DFT results

crystal	symmetry	case	theory	remark	ΔE_f [eV]
SrAgSi	P63/mmc	neutral Ag vacancy, 24-atom cell, from the pure elements	PET-OMat-S (machine-learned potential)	-	1.27
ordered CdS0.4Se0.6	I-4m2	neutral vacant cadmium site (next to 4 Se), 30-atom supercell, referenced to the pure elements	hybrid DFT (HSE06)	doubtful: it includes the strain energy of another functional's geometry	4.63
Cd3S2Se	Immm	neutral H interstitial, 30-atom cell, from the pure elements	hybrid DFT (HSE06)	doubtful: it includes the strain energy of another functional's geometry	0.94
Ag8 P1	I4/mmm	neutral vacant silver site (next to 11 Ag and 1 P), 27-atom cell, Ag-rich growth conditions	DFT-PBEsol	-	0.88
As1 Pd2	Cc	neutral vacant palladium site (next to 4 As and 8 Pd), 36-atom cell, As-rich growth conditions	DFT (r2SCAN)	-	0.42
C3 Nb2 Ta3 Ti1	P3m1	neutral vacant tantalum site (site 1 of 3), 36-atom supercell, referenced to the pure elements	MS-PBEl	doubtful: it includes the strain energy of another functional's geometry	5.79
Au4 Ca3 In2 Zn2	P-3m1	neutral interstitial zinc, 33-atom supercell, referenced to the pure elements	MACE-MPA-0 (machine-learned potential)	-	0.15
ordered GaP0.25As0.75	Pm	neutral interstitial arsenic, 32-atom supercell, referenced to the pure elements	PET-OMAD-S (machine-learned potential)	-	3.26
La8GeSe4S3	R-3m	neutral Se vacancy (site 1 of 2), 32-atom cell, from the pure elements	r²SCAN+D3(BJ)	-	4.82
magnesium metavanadate	C2/m	neutral neon at an interstitial site, 54-atom supercell, referenced to the pure elements	hybrid DFT (HSE06)	doubtful: it includes the strain energy of another functional's geometry	0.34
Ca1 Mg2 Mn1 Se4	Fmmm	neutral vacant manganese site, 32-atom supercell, referenced to the pure elements	DFT-PBEsol	-	0.94
B4 Hf1 Ir3	P-3	neutral vacant hafnium site, 48-atom supercell, referenced to the pure elements	hybrid DFT (HSE06)	doubtful: it includes the strain energy of another functional's geometry	2.66